Calculated properties

Compound  Space group  Case  Method  Remark  Result
decomposition of RuCl4* to RuCl3* + Cl* on Ru/Si-terminated RuSi(110) in the CsCl structure type, preloaded with 6.2 Cl/nm²  -  cell cross-section 0.97 nm^2  optB88-vdW//rev-vdW-DF2  the same calculation in rev-vdW-DF2 missed its lab check on clean surfaces' barriers; the saddle has no imaginary mode on a rigid slab; the surface itself rearranges; the layer rearranges into a higher form than its reference, and a lower one may exist; the search may have missed a lower arrangement of the layer; any barrier to entering the layer is left out  transition-state energy referenced to the vapour-phase reactant -2.14 eV
a-Ga-Zn-O (cation ratio Ga:Zn = 1:5)  -  H atom (neighbours Ga at 1.61 Å (which has 3 O), Zn at 1.92 Å (3 O); nearest O at 2.77 and 2.78 Å) at an O vacancy holding one H (charge 0; as H on metal; the missing O was bonded to 2 Ga and 1 Zn; nearest metals Ga at 1.7 Å, Zn at 2.0 Å, Ga at 2.9 Å, Zn at 3.0 Å and Zn at 3.3 Å)  r2SCAN  a learned potential made the glass; it may ionize in a larger cell; this form is never the stable one in HSE06  s-channel spin population in the atom's projector augmented-wave sphere 0.005 electrons
fcc Cu Σ11 (332)[1-10] symmetric tilt GB with Ti at the boundary  -  segregant areal density 0.83 nm^-2  PBEsol  the same calculation in r2SCAN missed its lab check  minimum segregation energy over all sites, relative to the most stable bulk Cu site (negative if bound) -0.32 eV
sapphire (Al2O3)  -  Ca-Ge pair (Ca_Al–Ge_Al), charge -1, spin 1/2, about C3 symmetry, nucleus: Al with 6 O at 1.84 to 1.99 Å, 3.51 Å from the atom with the most spin, mean of 3 alike  r²SCAN on HSE06 geometries  this charge is never the stable one  aluminum-27 nuclear quadrupole coupling eQV_zz/h 2.80 MHz; spin density integrated over the atom's Voronoi cell 0.003 electrons
CH2CO(ads) → CH2(ads) + CO(ads) on mixed-terminated (Al/Ru) RuAl(110)  -  -  optB88-vdW//rev-vdW-DF2  not checked against measurements  ΔrE for separately adsorbed species -0.59 eV
bare monoclinic ZrO2(001)  -  ordered monolayer of the amine C10H6F17N (R-NH2 → RNH2*, R = 1H,1H,2H,2H-perfluorodecyl), 1.86 molecules per nm², 1 per cell  optB88-vdW on rev-vdW-DF2 geometries  this kind of calculation missed its lab check; such changes were mostly too negative; the surface may rebuild to a lower form  work function shift relative to the uncoated surface, from the vacuum potential step in the absence of band bending -0.54 eV
fluorine-terminated m-HfO2(001) with a bridging F density of 7.6 nm⁻²  -  surface O atom (bonded to H and 2 Hf; 0.1 Å below the adsorbate-free surface's top heavy atom) beside reacted HBr (split into Br (on Hf) and H (on O)), θ = 0.95 nm⁻²  r²SCAN+rVV10  one of several forms of this termination; the surface is metastable, as it has a lower form; other products may be lower  O-H bond distance 0.97 Å; shortest O–Hf bond length 2.08 Å; longest O–Hf bond 2.11 Å
Ru(0001) surface with a 1/4 ML p(2×2) oxygen adlayer in hcp hollow sites  -  surface Ru atom (bonded to H, O and 9 Ru, and to Si of the adsorbate; 1.0 Å below the adsorbate-free surface's top heavy atom) beside intact adsorbed SiH2(NEt2)2, θ = 0.57 nm⁻²  r²SCAN+rVV10  partly dissociated, with a bond stretched by over 18%; at best metastable, as a reacted form is lower; a bond of the surface opens  Ru-H bond distance 1.65 Å; Ru-O bond distance 2.07 Å; minimum Ru–Ru bond length 2.66 Å; maximum Ru–Ru bond length 2.82 Å; surface–adsorbate Ru–Si bond length 2.42 Å
aqueous-phase oxidation of Si(OH)3-Ge(SiH3)3 (a cluster representing SiGe) at the Si-Ge bond by the HO2⁻ ion  -  3 extra explicit H2O, [etchant] = 1 M, multistep oxidation pathway  ωB97M-V/C-PCM//B3LYP-D4  this method missed its lab check  G(reactant complex) − G(separated reactants) at 25 °C 0.2 kJ mol⁻¹; Gibbs free energy of the first transition state (Si-O bond formation) relative to the separated reactants at 25 °C 17.0 kJ mol⁻¹; relative Gibbs energy of intermediate 1 (adduct, 25 °C, separated reactants = 0) -11.4 kJ mol⁻¹; relative free energy of TS2 at 25 °C (Si-Ge cleavage, separated reactants taken as zero) -14.3 kJ mol⁻¹; Gibbs free energy of the second intermediate (bond cleaved, new group on the central atom) relative to the separated reactants at 25 °C -63.1 kJ mol⁻¹; Gibbs free energy of TS3 relative to separated reactants, Ge-O bond formation with O-O cleavage, at 25 °C -10.6 kJ mol⁻¹
Rh  Fm-3m  Y diffusion via vacancies, substitutional on the Rh site, paired with V_Rh  r2SCAN  -  Bader charge of Y in the lowest-energy configuration 1.62 e; local magnetic moment on Y in the most stable configuration 0 μB; defect-induced volume change upon relaxation, lowest-energy state 4.6 Å³; shortest Y-Rh distance in the lowest-energy state 2.67 Å
zinc-blende SiGe  F-43m  Y on Si's site, an ordered alloy, charge 0, spin 1/2, about Cs symmetry, nucleus: Ge with 4 Si at 2.39 to 2.42 Å, 3.19 Å from the atom with the most spin, mean of 2 alike  DD-PBE0 on HSE06 geometries  sensitive to the k-mesh  spin density integrated over the atom's Voronoi cell 0.019 electrons
hydroxylated (001) surface of anatase TiO2, bearing 4.7 terminal OH groups per square nanometre  -  reaction O-Ti(OtBu)3* + H2O → O-Ti(OH)(OtBu)2* + tBuOH (co-reactant's ligand exchange; following O-H* + Ti(OtBu)4 → O-Ti(OtBu)3* + tBuOH; the grafted Ti is bonded to one O and one OH of the surface), periodic surface cell, 1.28 nm²  HSE06-D3(BJ)//r²SCAN+rVV10  not checked against measurements  precursor-state adsorption energy before reaction (negative = bound) -0.61 eV; energy change on going from the separated reactants to the separated products 0.46 eV; reaction energy for the lowest-energy site found, between separated reactants and separated products 0.18 eV; E_rxn with the gaseous product still adsorbed, relative to the separated reactants -0.17 eV; product desorption energy 0.62 eV
the reaction SiBrI2* → SiBrI* + I* on Mo/Si-terminated tetragonal MoSi2(110)  -  -  harmonic transition-state theory on RPBE//rev-vdW-DF2  further bonds break past the saddle  log10 of the forward rate coefficient in s⁻¹ at 200 °C 11.1; log10 of the forward rate coefficient in s⁻¹ at 300 °C 11.3; log10 of the forward rate coefficient in s⁻¹ at 400 °C 11.5; log10 kb (s⁻¹ per site, unit coverages) at 300 °C 10.3
the aqueous cleavage of the Ti-O bond of TiF3-OSi(OH)3 (a cluster model of a silicate of Ti) by HF2⁻  -  3 further explicit waters, etchant at 1 mol/L, a path on which the metal first binds the new group  ωB97M-V/C-PCM//B3LYP-D4  this method missed its lab check; in ωB97M-V/SMD it lies below a neighboring minimum, so is no barrier from that side; includes the metal's uptake of water; the metal may hold too few waters; forms with a further bridge, which can be much lower, were left out  G(TS3, H transfer) − G(isolated reactants) at 25 °C -98.9 kJ mol⁻¹
interstitial O near the interface of SiO2 on Si0.5Ge0.5(001) strained to Si  -  0.8 Å into the Si0.5Ge0.5 from interface 2, bonded to 2 Si at charge 0, bonded to 2 Si at charge -2, Fermi level at the VBM of Si0.5Ge0.5, against O2 molecules  r2SCAN  one site in one model; the defect moves or rebonds away from this site; not converged with the cell's size; not checked against measurements  ΔHf (q = 0) -4.28 eV
ordered Hf0.5Zr0.5O2  Pc  Mg-vacancy pair (Mg_Hf–V_O), on the O sublattice with 2 Hf and 1 Zr neighbours, average bond length 2.11 Å, total magnetization 1 μB for q = +1 and 0 μB for q = 0  r2SCAN  one charge is never the lowest (negative U); the host also self-traps holes; such energies were too low in their lab check  vertical photoionization energy for hole emission from charge state +1 1.22 eV
the gas-phase oxidative addition NbHCp2 + Si2H6 → NbH(SiH3)2Cp2  -  -  PBE0-D3(BJ) on a saddle from the learned potential OrbMol-v2  not checked against measurements; DFT didn't confirm this saddle  transition-state electronic energy relative to the separated reactants, triplet path 73.9 kJ mol⁻¹
In1 N1  -  Zr-for-In substitution (Zr_In), direction-averaged, q = +1, n_def = 1e20 cm⁻³, carrier-phonon scattering not included  r²SCAN + T-matrix and Boltzmann transport  this method missed its lab check on dopants that give free carriers; the defect's scattering is probably a little low  κL reduction at room temperature 29 %; extra thermal resistivity at room temperature 3.5 m K/kW
an extra Ru atom in amorphous SiBCN with 8% H  -  charge +1, mean over cells  DD-PBE0 on r²SCAN geometries  not checked against measurements; the glass is a bond-switching model; charge or spin leaves the guest in some cells; an electronic state is unsure; the guest binds to a flaw of the glass in some cells; a lower path may be missing  Em for migration 10 Å away from the lowest-energy site 2.33 eV
interstitial hydrogen close to the interface between HfO2 and GaAs(110)  -  5.4 Å into the amorphous HfO2 from interface 1, the upper (110) face of GaAs against HfO2, bonded to 1 O at charge +1, bonded to 2 Hf at charge -1  TASK  one site in one model; one charge is only metastable; the H stays a proton, with its electrons on the stack's own atoms; the same calculation in HSE06 missed its lab check  trap energy ET − EV for the +1/0 transition, with respect to the GaAs valence band 1.77 eV; trap energy ET − EV for the 0/-1 transition, with respect to the GaAs valence band -1.57 eV
F_1 on Os(0001)  -  -  RPBE  the same calculation in r2SCAN+rVV10 missed its lab check on barriers  activation energy for adatom hopping along the easiest direction 0.270 eV
beta-Si3N4  P63/m  interstitial Ta, net spin 2 μB at charge +3 and 3 μB at charge +2  HSE06 + one-dimensional multiphonon theory  the repulsion is overstated; such values missed their lab check badly, and real capture can be far faster  direct multiphonon hole capture cross-section at room temperature, charge state +2 5.8e-23 cm²; direct multiphonon hole capture cross-section at 450 K, charge state +2 5.3e-22 cm²; direct multiphonon rate coefficient for hole capture at room temperature into the defect with initial charge q = +2 6.8e-16 cm³/s; Ea of the hole-capture cross-section σp(T) around 300 K (initial charge state q = +2) 0.15 eV
tetragonal SrTiO3  -  Mo-for-Ti substitution (Mo_Ti), charge 0, spin 1, about C4h symmetry, nucleus: Mo with 6 O at 1.96 to 2.02 Å, part of the defect and with the most spin  r²SCAN on HSE06 geometries  transition-metal guests' couplings missed their lab check; some of the distortion may be the host's own; the orbital term is left out, and may be large  A_iso(⁹⁵Mo) 67.3 MHz; anisotropic ⁹⁵Mo hyperfine constant b (A∥ = a + 2b) -11.3 MHz
gas-phase ligand exchange between PtH2F4 and AlH3 to form PtH3F3 and AlH2F  -  -  ωB97M-V//ωB97X-D3(BJ)  not checked against measurements; a species has a lower, rearranged form; strong spin-orbit coupling is left out  ΔH of reaction at 298 K 70.8 kJ mol⁻¹; ΔGr at 1 bar and 100 °C 61.1 kJ mol⁻¹; ΔGr at 1 bar and 200 °C 58.7 kJ mol⁻¹; ΔGr at 1 bar and 300 °C 56.2 kJ mol⁻¹; ΔGr at 1 bar and 400 °C 53.7 kJ mol⁻¹
AlSb (F-43m) with C on 6.25% of the Sb sites (1.1×10²¹ cm⁻³)  -  periodic array of neutral dopants, at the undoped r2SCAN+rVV10 lattice, no spin-orbit coupling  LAK on r²SCAN geometries  not checked against measurements  v_doped/v_undoped (band velocity at the Fermi surface, supercell folding corrected) 0.98; Fermi-surface spectral weight of the unfolded band 80 %; C-derived fraction of the band at the Fermi level EF 0.7 %; projected weight of the undoped band on the atom to be replaced, at the Fermi surface 5.3 %
monoclinic Ga2O3  -  Al-Fe pair (Al_Ga–Fe_Ga), charge +1, spin 2, on the Ga site with 6 O at a mean 2.00 Å and the Ga site with 6 O at a mean 2.00 Å, about C1 symmetry, nucleus: Al with 6 O at 1.87 to 1.99 Å, part of the defect, 3.07 Å from the atom with the most spin  HSE06  the ground state is unsure; the isotropic part lacks core polarization  principal ²⁷Al hyperfine coupling of smallest magnitude 0.75 MHz; intermediate-magnitude principal value of the ²⁷Al hyperfine tensor 0.97 MHz; largest-magnitude principal value of the ²⁷Al hyperfine tensor 3.17 MHz
diffusion of the pair of substitutional As and a vacancy on Si sites along the (131) twin boundary in C54 TiSi2  -  with a the shortest axis and c the longest  r2SCAN  not checked against measurements  segregation energy of the defect from the TiSi2 lattice interior (negative = trapped at the boundary) -1.30 eV
interstitial H near the interface of HfO2 on GaN(0001)  -  1.0 Å into the amorphous HfO2 from interface 1, the Ga face, (0001), of GaN against HfO2, bonded to 1 O at charge +1, bonded to 2 Hf at charge -1, Fermi level at the VBM of GaN, against H2 molecules  HISS  one site in one model; not converged with the cell's size; not checked against measurements  ΔHf (q = -1) 3.26 eV
SiI3(ads) → SiI2(ads) + I(ads) on HfSi(210) (Si termination, b < c < a setting)  -  -  r²SCAN+rVV10//rev-vdW-DF2  the same calculation in rev-vdW-DF2 missed its lab check; an adsorbate has partly split; further bonds break past the saddle  barrier height from the adsorbed reactant to the transition state 0.02 eV
a-Al2O3-coated a-InGaZnO4  -  Zn atom (bonded to 1 H at 1.79 Å and 3 O at 1.90 to 2.04 Å; bonded to the added H; 1.7 Å into the amorphous InGaZnO4 from the interface) at an O vacancy with added 2 H (charge +2; 1.7 Å into the amorphous InGaZnO4 from the interface) in a stack  HSE06 ΔSCF  atoms' shifts narrowly missed their lab check; one small model of the interface  Zn 2p chemical shift from the average binding energy in the bulk-like region of the amorphous InGaZnO4 in the absence of the defect 1.20 eV
5-layer stack of H-MoTe2 in AbA CaC AbA BcB CaC stacking  -  stacking listed bottom to top, anions in uppercase  r²SCAN+rVV10  not checked against measurements  computed Eg 0.96 eV
a single Pd adatom on bare AlN(10-10)  -  -  transition-state theory on PBEsol with r²SCAN+rVV10's prefactor  the same calculation in r2SCAN+rVV10 missed its lab check on barriers  hopping rate per path in the second easiest direction at 25 °C 0.012 s⁻¹; hopping rate per path in the second easiest direction at 100 °C 9.0 s⁻¹; hopping rate per path in the second easiest direction at 250 °C 17000 s⁻¹; hopping rate per path in the second easiest direction at 400 °C 1.1e+06 s⁻¹